Calculated properties

- reaction Ru(CO)₄* → Ru(CO)₃* + CO* on Al-terminated RuAl(100) precovered with 7.4 CO per nm², periodic surface cell of 1.07 square nanometres: RPBE//rev-vdW-DF2 (remark: an adsorbed state may be short-lived) activation energy from the adsorbed reactant 0.19 eV
- W(CH₃)Cl₅* fragmentation step giving WCl₅* + CH₃* on an W(110) slab: RPBE//rev-vdW-DF2 (remark: the path may rise further; the barrier may be far too high, as the path may not begin at the reactant's lowest pose; only an estimate, as no saddle converged; the top lies below the separated reactants or products) activation energy from the adsorbed reactant -0.09 eV
- elementary step CH₃CH(CH₃)OH* → CH₃CH(CH₂)OH* + H* on CH₂CHCHCH₂-covered Ru(0001) with 2.0 preadsorbed CH₂CHCHCH₂ per nm², periodic surface cell of 1.02 square nanometres: r2SCAN+rVV10//rev-vdW-DF2 (remark: the same calculation in rev-vdW-DF2 missed its lab check on clean surfaces' barriers) activation energy from the adsorbed reactant 0.78 eV, TS energy shift, covered minus clean surface, gas-referenced 0.48 eV
- reaction Al(CH3CH(CH2)CH3)2(dmap)* → Al(CH3CH(CH2)CH3)(dmap)* + CH3CH(CH2)CH3* on Al-terminated NiAl(100), dmap: 1-dimethylamino-2-propoxide: optB88-vdW//rev-vdW-DF2 (remark: the same calculation in rev-vdW-DF2 missed its lab check) activation energy from the adsorbed reactant 0.46 eV, transition-state energy relative to the gas-phase reactant -2.36 eV
- splitting of Ti(HBr)NBr* into TiNBr* + HBr* on the mixed nitrogen/titanium-terminated TiN(100) surface: r2SCAN+rVV10//rev-vdW-DF2 (remark: the same calculation in rev-vdW-DF2 missed its lab check; freeing the products takes more than this barrier; a reactant or product has no intact minimum) activation energy from the adsorbed reactant 0.12 eV
- reaction MoH2Cp2* → MoH2(cyclo[CCHCHCHCH])(Cp)* + H* on Mo(110) precovered with 4.6 NH per nm², periodic surface cell of 1.75 square nanometres: r2SCAN+rVV10//rev-vdW-DF2 (remark: the same calculation in rev-vdW-DF2 missed its lab check on clean surfaces' barriers; an adsorbate's ring lies on the surface, and has nearly left its metal; the barrier may be too high, as the path starts above the reactants' lowest state) activation energy from the adsorbed reactant 1.30 eV
- elementary step SiH₂Cl₂(ads) → SiH₂Cl(ads) + Cl(ads) on CsCl-structured RuSi(110) terminated by both Ru and Si, at a trimethylenemethane precoverage of 2.1 nm⁻², 0.97 nm² cell, tmm: trimethylenemethane: RPBE//rev-vdW-DF2 (remark: the surface itself rearranges; the layer rearranges into a higher form than its reference, and a lower one may exist; an adsorbed state may be short-lived; it may split as it lands; the barrier may be far too high, as the path may not begin at the reactant's lowest pose) activation energy from the adsorbed reactant 0.60 eV
- the reaction Mo(NH2)(CO)5* → Mo(NH2)(CO)4* + CO* on Mo/N-terminated β-Mo2N(001): r2SCAN+rVV10//rev-vdW-DF2 (remark: the same calculation in rev-vdW-DF2 missed its lab check; only an estimate, as no saddle converged) activation energy from the adsorbed reactant 0.10 eV
- the reaction H2O* → OH* + H* on Rh(111) precovered with 11.9 F per nm², 1.01 nm² cell: r2SCAN+rVV10//rev-vdW-DF2 (remark: the same calculation in rev-vdW-DF2 missed its lab check on clean surfaces' barriers; the slab's lower magnetic state isn't used) activation energy from the adsorbed reactant 2.66 eV, reverse activation barrier from the separately adsorbed products 0.60 eV, transition-state energy relative to the gas-phase reactant 0.96 eV, TS energy shift, covered minus clean surface, gas-referenced 0.64 eV
- reaction Cu(hfac)(cod)* → Cu(hfac)* + cod* on Al-terminated θ-CuAl2(001) precovered with 3.8 C2H5 per nm², 1.83 nm² cell, cod: 1,5-cyclooctadiene, hfac: hexafluoroacetylacetonate: RPBE//rev-vdW-DF2 (remark: the layer rearranges into a higher form than its reference, and a lower one may exist; an adsorbed state may be short-lived; it may split as it lands; the surface itself rearranges; further bonds break past the saddle; the reactant is unbound in this method, so this means little) activation energy from the adsorbed reactant 0.41 eV
- the reaction CH2C(CH2)NH2* → CH2C(CH2)NH* + H* on Ni/Si-terminated NiSi(010) (axes b < a < c): RPBE//rev-vdW-DF2 activation energy from the adsorbed reactant 0.99 eV
- CCHCHCHCHC* → CCHCHCCHC* + H* on the Mo/Si-terminated (110) surface of tetragonal MoSi₂: rev-vdW-DF2 (remark: this method missed its lab check; the barrier may be too low, as DFT didn't follow the whole path) activation energy from the adsorbed reactant 0.97 eV